formula & space group & theory & result \\
\hline
LaCo2PN & Cmcm & r2SCAN & imaginary dielectric function ε_2 (interband only) at 0.5 eV 50; imaginary dielectric function ε_2 (interband only) at 0.75 eV 33; imaginary dielectric function ε_2 (interband only) at 1 eV 26; imaginary dielectric function ε_2 (interband only) at 1.25 eV 24; imaginary dielectric function ε_2 (interband only) at 1.5 eV 20; imaginary dielectric function ε_2 (interband only) at 2 eV 12 \\
Y6CuS4 & Cmcm & r2SCAN & imaginary dielectric function ε_2 (interband only) at 0.5 eV 58; imaginary dielectric function ε_2 (interband only) at 0.75 eV 31; imaginary dielectric function ε_2 (interband only) at 1 eV 25; imaginary dielectric function ε_2 (interband only) at 1.25 eV 23; imaginary dielectric function ε_2 (interband only) at 1.5 eV 20; imaginary dielectric function ε_2 (interband only) at 2 eV 7.6 \\
CuAuBi & P-3m1 & r2SCAN+rVV10 & imaginary dielectric function ε_2 (interband only) at 0.5 eV 61; imaginary dielectric function ε_2 (interband only) at 0.75 eV 57; imaginary dielectric function ε_2 (interband only) at 1 eV 55; imaginary dielectric function ε_2 (interband only) at 1.25 eV 37; imaginary dielectric function ε_2 (interband only) at 1.5 eV 34; imaginary dielectric function ε_2 (interband only) at 2 eV 20 \\
Fe2AuAl & I4/mmm & r2SCAN & imaginary dielectric function ε_2 (interband only) at 0.5 eV 50; imaginary dielectric function ε_2 (interband only) at 0.75 eV 39; imaginary dielectric function ε_2 (interband only) at 1 eV 23; imaginary dielectric function ε_2 (interband only) at 1.25 eV 21; imaginary dielectric function ε_2 (interband only) at 1.5 eV 23; imaginary dielectric function ε_2 (interband only) at 2 eV 17 \\
Sc4ZnAl3 & R-3m & r2SCAN & imaginary dielectric function ε_2 (interband only) at 3 eV 13; imaginary dielectric function ε_2 (interband only) at 5 eV 5.8 \\
ScPdCuSn & F-43m & r2SCAN & imaginary dielectric function ε_2 (interband only) at 3 eV 11; imaginary dielectric function ε_2 (interband only) at 5 eV 12 \\
Ca2Ni6P5 & I4/mmm & r2SCAN & imaginary dielectric function ε_2 (interband only) at 3 eV 10; imaginary dielectric function ε_2 (interband only) at 5 eV 7.2 \\
MoNiIr2 & I4/mmm & r2SCAN & imaginary dielectric function ε_2 (interband only) at 3 eV 40; imaginary dielectric function ε_2 (interband only) at 5 eV 8.1 \\
W4Mo3 & I4/mmm & r2SCAN & imaginary dielectric function ε_2 (interband only) at 0.5 eV 27; imaginary dielectric function ε_2 (interband only) at 0.75 eV 25; imaginary dielectric function ε_2 (interband only) at 1 eV 21; imaginary dielectric function ε_2 (interband only) at 1.25 eV 18; imaginary dielectric function ε_2 (interband only) at 1.5 eV 19; imaginary dielectric function ε_2 (interband only) at 2 eV 29 \\
Mo10Si5P & I422 & r2SCAN & imaginary dielectric function ε_2 (interband only) at 3 eV 20; imaginary dielectric function ε_2 (interband only) at 5 eV 12 \\
BaYAu2 & P4/mmm & r2SCAN & imaginary dielectric function ε_2 (interband only) at 0.5 eV 71; imaginary dielectric function ε_2 (interband only) at 0.75 eV 33; imaginary dielectric function ε_2 (interband only) at 1 eV 17; imaginary dielectric function ε_2 (interband only) at 1.25 eV 12; imaginary dielectric function ε_2 (interband only) at 1.5 eV 9.0; imaginary dielectric function ε_2 (interband only) at 2 eV 6.1 \\
MgPd2 & Pnma & r2SCAN & imaginary dielectric function ε_2 (interband only) at 0.5 eV 47; imaginary dielectric function ε_2 (interband only) at 0.75 eV 35; imaginary dielectric function ε_2 (interband only) at 1 eV 38; imaginary dielectric function ε_2 (interband only) at 1.25 eV 36; imaginary dielectric function ε_2 (interband only) at 1.5 eV 28; imaginary dielectric function ε_2 (interband only) at 2 eV 17 \\